Calculated properties

compound & symmetry & system & method & remark & result \\
\hline
O(2×2)/Ru(0001) surface with hcp-site O at 1/4 ML coverage & - & C atom (in CH3; bonded to 3 H, and to Ru of the surface) of the adsorbed product of the step Pt(MeCp)Me3 → Pt(MeCp)Me2* + Me*, adsorbate coverage of 0.99 per nm² & PBEsol ΔSCF on r2SCAN+rVV10 geometries & not checked against measurements; the product may have lower forms & core-level C 1s binding-energy shift (relative to C bonded to 3 H and C in gaseous Pt(MeCp)Me3, after adding the adsorbate-free surface's work function) -2.81 eV \\
otherwise Br-terminated Si(001)-(2×1) & - & reaction BH3(g) → BH2* + H* (dissociative adsorption) at the two atoms of one dimer (bare Si and bare Si), 2.36 nm² supercell & r2SCAN+rVV10 & the saddle covers only a later part of the step & ZPVE correction to the barrier height, referenced to the path's starting point -0.04 eV; ZPE(TS) − ZPE(separated reactants) 0.06 eV \\
Pca2_1 ZrO$_2$ (101) slab in vacuum (7 cation layers) & - & bulk P ∥ c, clean slab & r2SCAN on r2SCAN+rVV10 geometries & not checked against measurements; it may have no barrier to the lower form; only metastable & vacuum level of the positively polarized surface relative to the negatively polarized surface -1.42 eV \\
wurtzite BeO & - & Mo in an interstitial position & HSE06 & a lower state may be missing; less sure for a partly filled d or f shell; the host's gap may be too narrow; the guest may have taken a host atom's site; this method missed its lab check & charge-state transition level (4+/3+) referenced to the VBM 1.32 eV; charge-state transition level (4+/3+) under the CBM 8.25 eV \\
SiBr2 adsorbed on Mo(110) & - & - & rev-vdW-DF2 & this method missed its lab check on binding energies; some starts fell apart, so it may be short-lived & free energy of adsorption with harmonic vibrational contributions at 200 °C and 10 Pa -1.99 eV; free energy of adsorption with harmonic vibrational contributions at 300 °C and 10 Pa -1.74 eV; free energy of adsorption with harmonic vibrational contributions at 400 °C and 10 Pa -1.49 eV \\
InGaZnO4 & P2/m & F on O's site next to Li on Zn's site, Ga and Zn ordered in rows, charge +1, spin 1/2, on the O site with 3 In and 1 Zn at a mean 2.12 Å, about Cs symmetry, nucleus: Li with 4 O at 1.90 to 2.13 Å and 1 F at 2.08 Å, part of the defect, 2.13 Å from the atom with the most spin & r2SCAN on HSE06 geometries & - & ⁷Li Fermi contact coupling A$_{iso}$ -1.36 MHz; anisotropic ⁷Li hyperfine constant b (A∥ = a + 2b) 1.61 MHz; e²qQ/h for ⁷Li 0.15 MHz; N↑ − N↓ in the atom's Voronoi cell -0.003 electrons \\
a free-standing (0001) film of 4 cation layers cut from wurtzite (P63mc) GaN & - & 2×2 cell, with 3 × (OH⁻ added on the positive face and H⁺ added on the negative face) per 35 Å² cell & r2SCAN+rVV10 & not checked against measurements & cation interlayer relaxation Δd_1,2 vs. bulk (counted from the P+ surface) 8.4 %; cation interlayer relaxation Δd_2,3 vs. bulk (counted from the P+ surface) -0.3 %; cation interlayer relaxation Δd_3,4 vs. bulk (counted from the P+ surface) 0.2 % \\
(Mg, Si)-codoped w-AlN with Mg on 16.7% and Si on 16.7% of cation sites & - & (0001)-oriented film at -2% biaxial strain, single Al$_{32}$Mg$_8$Si$_8$N$_{48}$ special quasirandom structure & r2SCAN & not checked against measurements & ε$_⊥$(0) relative to c at fixed strain 7.77; clamped static relative permittivity along the c axis 9.11 \\
amorphous In$_2$O$_3$ & - & O atom (bonded to 4 In; 2.66 Å from the defect) at an O vacancy (charge +2; the missing O was bonded to 4 In; nearest metals In at 2.5 Å, In at 2.6 Å, In at 2.6 Å, In at 2.8 Å and In at 3.3 Å) & LAK on r2SCAN geometries & such values missed their lab check; a learned potential made the glass & C_Q(¹⁷O) 3.05 MHz \\
hydroxyl-covered monoclinic HfO$_2$(-111) with OH densities of 2.3 nm⁻² (terminal) and 2.3 nm⁻² (bridging) & - & C atom (in C9H17HfN2O3; bonded to H, 2 C and Hf; one of 5 alike) of the adsorbed product of the step O-Hf(C5H5)(NMe2)2* + O3 → O-Hf(C5H5)(NMe2)(NMeCH2-OOOH)* (earlier: HfCp(NMe2)3 binds at O-H and loses NMe2 as HNMe2), adsorbate coverage of 0.76 per nm² & r2SCAN ΔSCF on r2SCAN+rVV10 geometries & its lab check passed, but had no case like this; the product may have lower forms & C 1s core-level binding energy (CLBE, from the surface's pre-adsorption vacuum level, aligned to one measured peak) 289.68 eV \\
gaseous IrO2Cl⁻ & - & doublet, anion of: chlorodioxoiridium & ωB97X-D3(BJ) & - & ZPE 0.177 eV \\
amorphous In-Ga mixed oxide with a molar In-to-Ga ratio of 2:1 & - & Ga atom (neighbours O at 1.90, 1.91, 1.97 and 2.02 Å; H at 1.72 Å; nearest metal Ga at 3.11 Å; 1.72 Å from the defect) at an O vacancy holding one H (charge +1; as H on metal; the missing O was bonded to 1 In and 2 Ga; nearest metals Ga at 2.1 Å, Ga at 2.5 Å, In at 3.1 Å, Ga at 3.2 Å and Ga at 3.6 Å) & HSE06 ΔSCF on r2SCAN geometries & not checked against measurements; a learned potential made the glass; without the cell's charged background, about 0.2 eV higher per unit of positive charge & Ga 2p core-level shift (CLS) from the mean Ga binding energy in the pristine film 0.01 eV \\
a-SiO$_2$ with 4.1 surface OH sites per nm² & - & band of the bend of OH bonded to Si (the highest in wavenumber of 4 such; one mode per cell) at the reacting site before the step O-H* + SiMe2(NMe2)2 → O-SiMe(NMe2)2* + CH4, 1.5 nm² surface cell & PBEsol & not checked against measurements; one small patch, and a learned potential made the glass; rough, from few k-points & in-plane infrared intensity I$_x$ + I$_y$ per cell 200 km/mol \\
the aqueous cleavage of the Si-O bond of Si(CH3)2(OH)-OSiH3 (a cluster model of a low-k organosilicate) by H3PO4 & - & 3 further explicit waters, etchant at 1 mol/L, direct path with no adduct & ωB97M-V/C-PCM//B3LYP-D4 & this method missed its lab check & free energy of the pre-reaction complex with respect to the isolated reactants at 25 °C 17.3 kJ mol⁻¹; free energy of activation (ΔG‡) measured from the separate reactants for replacing one Si-O bond by a new Si-O bond with 2 hydrogen transfers at 25 °C 100.4 kJ mol⁻¹; relative free energy of the product complex (PC) at 25 °C, with the sum of the isolated reactants set to zero 15.4 kJ mol⁻¹ \\
β-Si3N4 & P63/m & C on N's site next to interstitial O, charge 0, spin 1/2, on the N site with 3 Si at a mean 1.74 Å, about Cs symmetry, nucleus: Si with 3 N at 1.71 to 1.74 Å and 1 C at 1.85 Å, 2.4 Å from the atom with the most spin & DD-PBE0 on HSE06 geometries & - & N↑ − N↓ in the atom's Voronoi cell 0.003 electrons \\
isolated C⁰–Ca⁰ atom pair & - & b = 0 trajectory on the lowest electronic state found, as a function of relative translational energy & scalar-relativistic ωB97M-V & not checked against measurements & minimum approach distance at an energy of 1000 eV 0.3211 angstrom; minimum approach distance at an energy of 3000 eV 0.1922 angstrom \\